First-principles data

According to r2SCAN, the (30-1) facet of gallium zirconium nitride GaZr₆N₃ in P2₁/m, no. 11 has a work function of 3.92 eV.
At the r2SCAN+rVV10 level, the (10-1) facet of barium indium iodide Ba₄InI₃ in P2/c, no. 13 shows a work function of 2.24 eV.
According to r2SCAN, the (110) surface of HfZr4C5 in I4/mmm has a work function of 4.07 eV.
According to r2SCAN+rVV10, the (0001) facet of palladium indium selenide Pd₂InSe₃ in P-3m1, no. 164 has a work function of 4.78 eV.
At the r2SCAN level, the (013) facet of hafnium manganese silicide HfMnSi in Pnma, no. 62 shows a work function of 4.09 eV.
At the r2SCAN level, the (101) surface of LaAl11 in I41/amd shows a work function of 3.95 eV.
According to r2SCAN, the (111) surface of Zr2W3Si4 in Pnma has a work function of 4.25 eV.
At the r2SCAN level, the (311) facet of nickel indium oxide Ni₂InO₄ in Fd-3m, no. 227 shows a work function of 4.98 eV.